Computed values

Within r2SCAN, Zr2Zn2Sn in Cmmm, #65 is found to have a theoretical density of 7.62 g cm⁻³, an energy relative to the most stable decomposition products of 53 meV per atom, an atomisation energy per atom of 3.95 eV/atom and a density of states at the Fermi level of 0.48 per eV per atom.

Within r2SCAN, Re2Si in C2/m, #12 is found to have a theoretical density of 16.10 g cm⁻³, an energy relative to the most stable decomposition products of -33 meV per atom, an atomisation energy per atom of 6.84 eV/atom and a density of states at the Fermi level of 0.48 per eV per atom.